With GGA-PBEsol, we obtain for Ba2VS2Se2 (space group I4/mmm) (on the lattice of Ba2TaS2Se2) a calculated E_gap of 0.0 eV.
Calculations on Ba2Sc2O5 (space group C2/m, No. 12) with r2SCAN+D3(BJ) yield a calculated E_gap of 4.1 eV.
Calculations on ScCuSe2 (space group P-42_1m, No. 113) with HSE yield a calculated E_gap of 1.6 eV.
With r²SCAN, we obtain for Hg3Cd3S5Se (space group P3m1) (remark: doubtful: the gap is so narrow that the bands may be crossed or inverted) a calculated E_gap of 0.1 eV.
With HSE, we obtain for Mg2LaNbO6 (space group R3, No. 146) a calculated E_gap of 5.2 eV.
With r²SCAN, we obtain for ZrMnZn4 (space group F-43m, No. 216) a calculated E_gap of 0.0 eV.
Calculations on KHCl2 (space group C2/c, No. 15) with GGA-PBEsol yield a calculated E_gap of 5.3 eV.
Calculations on In3Ga4SbAs6 (space group Cm, No. 8) with HSE yield a calculated E_gap of 0.3 eV.